| Crystal | Case | Theory | Result |
|---|---|---|---|
| gaseous MoO(NH2NH)Cl2 | - | ωB97X-D3(BJ) | dipole moment 6.38 D |
| gaseous Mo(CH3N(CH3)NH)(N(CH3)2)3 | - | ωB97X-D3(BJ) | dipole moment 2.26 D |
| gaseous MoCl(NCMe)2 | name: bis(acetonitrile)chloromolybdenum | ωB97M-V without VV10//ωB97X-D3(BJ) | dipole moment 4.55 D |
| gaseous Cr(CO)5(NH3) | name: amminepentacarbonylchromium | ωB97M-V without VV10//ωB97X-D3(BJ) | dipole moment 5.72 D |
| gaseous TaH4F | - | ωB97X-D3(BJ) | dipole moment 1.21 D |
| gaseous RuO((CH3)3CNH)F3 | - | ωB97X-D3(BJ) | dipole moment 5.03 D |
| gaseous In2(C4H7O3)2(Me)4 (C4H7O3 has SMILES COC(=O)C(C)[O-]) | from the crystal with space group P1, 1 formula unit per primitive cell | rev-vdW-DF2 | dipole moment 1.06 D; average In–O bond length 2.343 Å; average In–C bond length 2.163 Å |
| gaseous RhH(CH2CHCH2)Br(CO)2 | - | ωB97X-D3(BJ) | dipole moment 5.33 D |
| gaseous Mo(SiHCl2)I3 | - | ωB97X-D3(BJ) | dipole moment 2.42 D |
| gaseous Pt(C2H5)(CH3)2I(CO) | - | ωB97X-D3(BJ) | dipole moment 4.83 D |
| gaseous SiI2(CH3)2 | - | ωB97X-D3(BJ) | dipole moment 2.39 D |